DFT results

PdCuSn6 in R-3 by BLYP => density of states within about 0.2 eV of the Fermi level 0.432 states/eV per atom
Cu6Si in R-3m by DFT-PBEsol => density of states within about 0.2 eV of the Fermi level 0.285 states/eV per atom
HfMo3N4 in C2/m by WC => density of states within about 0.2 eV of the Fermi level 0.360 states/eV per atom
Pd4Ge in P-1 by DFT (r2SCAN) => density of states within about 0.2 eV of the Fermi level 0.472 states/eV per atom